First-principles data

| Formula | Space group | Theory | Result |
|---|---|---|---|
| TaZn3 | Pm-3m | r2SCAN | elastic constant (C11) 227 GPa; elastic constant (C12) 106 GPa; elastic constant (C44) 103 GPa |
| PdAgF4 | C2/m, no. 12 | r2SCAN | elastic constant (C11) 85.5 GPa; elastic constant (C12) 26.8 GPa; elastic constant (C13) 49.8 GPa; elastic constant (C22) 142 GPa; elastic constant (C23) 75.4 GPa; elastic constant (C33) 132 GPa |
| LiNd2IrO6 | P21/c | r2SCAN | elastic constant (C46) 4.6 GPa |
| Pt10Na3Si5 | R32, no. 155 | r2SCAN | elastic constant (C11) 158 GPa; elastic constant (C12) 130 GPa; elastic constant (C13) 118 GPa; elastic constant (C33) 313 GPa; elastic constant (C44) 55.6 GPa; elastic constant (C14) -5.4 GPa |
| PaRb2CsO4 | C2/m, no. 12 | r2SCAN | elastic constant (C46) -0.4 GPa |
| Zn4AuPt3Sr2 | P-4m2, no. 115 | r2SCAN | elastic constant (C11) 127 GPa; elastic constant (C12) 51.0 GPa; elastic constant (C13) 92.7 GPa; elastic constant (C33) 125 GPa; elastic constant (C44) 26.1 GPa; elastic constant (C66) 5.3 GPa |
| Cs5S2F | C2/c, no. 15 | r2SCAN+rVV10 | elastic constant (C44) 9.5 GPa; elastic constant (C55) 8.7 GPa; elastic constant (C66) 7.6 GPa; elastic constant (C15) 1.2 GPa; elastic constant (C25) -0.7 GPa; elastic constant (C35) 1.6 GPa |
| TaSrON2 | C2/m, no. 12 | r2SCAN | elastic constant (C46) 13.3 GPa |
| Rb2Se5 | P212121 | r2SCAN+rVV10 | elastic constant (C11) 27.9 GPa; elastic constant (C12) 10.1 GPa; elastic constant (C13) 8.5 GPa; elastic constant (C22) 33.5 GPa; elastic constant (C23) 9.5 GPa; elastic constant (C33) 27.2 GPa |
| C6H3CsN2O6 | P-1, no. 2 | r2SCAN+rVV10 | elastic constant (C11) 25.4 GPa; elastic constant (C12) 12.4 GPa; elastic constant (C13) 16.2 GPa; elastic constant (C22) 44.6 GPa; elastic constant (C23) 24.2 GPa; elastic constant (C33) 41.3 GPa |
| MnNiSe2 | P-3m1, no. 164 | r2SCAN | elastic constant (C11) 136 GPa; elastic constant (C12) 57.7 GPa; elastic constant (C13) 52.4 GPa; elastic constant (C33) 135 GPa; elastic constant (C44) 35.1 GPa; elastic constant (C14) 0.0 GPa |
| GaZn2AgSe4 | Pm, no. 6 | r2SCAN | elastic constant (C46) 0.4 GPa |
| SnInFe3S2 | R-3m, no. 166 | r2SCAN | elastic constant (C11) 142 GPa; elastic constant (C12) 39.2 GPa; elastic constant (C13) 46.8 GPa; elastic constant (C33) 104 GPa; elastic constant (C44) 46.3 GPa; elastic constant (C14) -4.3 GPa |
| Rh2RuYB | P4/mmm, no. 123 | r2SCAN | elastic constant (C11) 392 GPa; elastic constant (C12) 105 GPa; elastic constant (C13) 103 GPa; elastic constant (C33) 402 GPa; elastic constant (C44) 93.7 GPa; elastic constant (C66) 83.8 GPa |
| beta-Ni2As2O7 | C2/m, no. 12 | r2SCAN+U | elastic constant (C11) 185 GPa; elastic constant (C12) 93.6 GPa; elastic constant (C13) 107 GPa; elastic constant (C22) 184 GPa; elastic constant (C23) 117 GPa; elastic constant (C33) 223 GPa |
| UOCl2 | Pbam | r2SCAN+U | elastic constant (C11) 44.7 GPa; elastic constant (C12) 14.3 GPa; elastic constant (C13) 21.7 GPa; elastic constant (C22) 54.8 GPa; elastic constant (C23) 15.5 GPa; elastic constant (C33) 121 GPa |
| Y10Si3Se7 | C2/m, no. 12 | r2SCAN | elastic constant (C11) 138 GPa; elastic constant (C12) 38.0 GPa; elastic constant (C13) 50.9 GPa; elastic constant (C22) 145 GPa; elastic constant (C23) 53.6 GPa; elastic constant (C33) 127 GPa |
| Y2CuAl3 | P63/mmc | r2SCAN | elastic constant (C11) 177 GPa; elastic constant (C12) 48.7 GPa; elastic constant (C13) 38.6 GPa; elastic constant (C33) 170 GPa; elastic constant (C44) 54.4 GPa |
| Ti2CoIr | P4/mmm | r2SCAN | elastic constant (C11) 320 GPa; elastic constant (C12) 123 GPa; elastic constant (C13) 153 GPa; elastic constant (C33) 322 GPa; elastic constant (C44) 107 GPa; elastic constant (C66) 62.8 GPa |
| In5MnHf | P4/mmm, no. 123 | r2SCAN | elastic constant (C11) 101 GPa; elastic constant (C12) 26.0 GPa; elastic constant (C13) 67.4 GPa; elastic constant (C33) 98.9 GPa; elastic constant (C44) 33.4 GPa; elastic constant (C66) 18.1 GPa |
| NiSr2As2 | C2/m, no. 12 | r2SCAN | elastic constant (C44) 30.5 GPa; elastic constant (C55) 43.4 GPa; elastic constant (C66) 27.9 GPa; elastic constant (C15) -6.9 GPa; elastic constant (C25) 2.0 GPa; elastic constant (C35) -4.4 GPa |
| Y2BaTe4 | Pnma, no. 62 | r2SCAN+rVV10 | elastic constant (C44) 27.7 GPa; elastic constant (C55) 18.0 GPa; elastic constant (C66) 22.8 GPa |
| MgBaTe2O7 | Ama2, no. 40 | r2SCAN | elastic constant (C11) 233 GPa; elastic constant (C12) 53.1 GPa; elastic constant (C13) 53.9 GPa; elastic constant (C22) 95.2 GPa; elastic constant (C23) 29.7 GPa; elastic constant (C33) 241 GPa |
| C3H5N5O6 | P-1, no. 2 | r2SCAN+rVV10 | elastic constant (C24) -4.4 GPa; elastic constant (C25) 2.4 GPa; elastic constant (C26) -1.7 GPa; elastic constant (C34) 0.1 GPa; elastic constant (C35) -2.7 GPa; elastic constant (C36) 2.1 GPa |